{"compound": "ordered WS0.75Se1.25", "space_group": "P3m1", "system": "ordered P3m1 structure with 10% unlike-atom pairs", "method": "HSE06@PBE", "computed electronic band gap [eV]": 1.19}
{"compound": "MgO (magnesium oxide)", "system": "two-dimensional structure", "method": "DFT-r2SCAN", "formation energy from the elements [eV atom⁻¹]": -2.53}
{"compound": "Hf1 Pt1 S4", "space_group": "P2/m", "system": "uniaxially strained by -4.5% along [001]", "method": "GW (G₀W₀@PBE)", "computed electronic band gap [eV]": 1.27}
{"compound": "NiCu4", "space_group": "R-3m", "system": "-2.4% uniaxial strain along [0001]", "method": "AM05", "computed electronic band gap [eV]": 0.00, "measured": "unstrained Cu0.8Ni0.2 (alloy): band gap = 0 eV (metallic, no gap)"}